Simulation summary

When Sm₂Mn₃Cu₉P₇ [P6̄] is calculated with r²SCAN, the 11 component of the elastic stiffness tensor in Voigt notation is 201 GPa, the 12 component of the elastic stiffness tensor in Voigt notation is 76.2 GPa, the 13 component of the elastic stiffness tensor in Voigt notation is 72.5 GPa, the 33 component of the elastic stiffness tensor in Voigt notation is 213 GPa and the 44 component of the elastic stiffness tensor in Voigt notation is 52.3 GPa. When recoil-free γ-ray resonance absorption by ruthenium-99 in Ba₄PuRu₃O₁₂ [R3̄m] is calculated with r²SCAN, the ⟨δ⟩ relative to Ru metal is -0.25 mm/s. When Eu2Rh5B4 [Fmmm] is calculated with r²SCAN, the imaginary part of the interband dielectric function at 0.5 eV is 39, the imaginary part of the interband dielectric function at 0.75 eV is 30, the imaginary part of the interband dielectric function at 1 eV is 26, the imaginary part of the interband dielectric function at 1.25 eV is 26, the imaginary part of the interband dielectric function at 1.5 eV is 28 and the imaginary part of the interband dielectric function at 2 eV is 20. We ran r²SCAN on MoFeNiPt [I4̄m2] and found that its occupation n_4d per Mo atom is 5.4, its occupied Mo 4d band centre relative to EF is -3.16 eV, its occupation n_3d per Fe atom is 6.6, its occupied Fe 3d band centre relative to EF is -3.21 eV, its occupation n_3d per Ni atom is 8.8 and its occupied Ni 3d band centre relative to EF is -2.34 eV.